{"compound": "4H-carborundum", "system": "V_C, 4H polytype, charge +1, spin 1/2, on the quasi-cubic site of C, about Cs symmetry, nucleus: Si with 3 C at 1.86 to 1.91 Å, 3.04 Å from the atom with the most spin", "method": "DD-PBE0 on HSE06 geometries", "∫(ρ↑ − ρ↓) dV over the atom's Voronoi cell [electrons]": 0.131}